{"formula": "Cu2GaIr", "sg": "#123", "xc": "r2SCAN meta-GGA", "nearest neighbours (Cu–Cu) [Å]": 2.57, "nearest neighbours (Ir–Ga) [Å]": 2.57}
{"formula": "NaSnSb", "sg": "P63mc", "xc": "r2SCAN+rVV10", "nearest neighbours (Sn–Sb) [Å]": 2.88, "nearest neighbours (Na–Sb) [Å]": 3.27}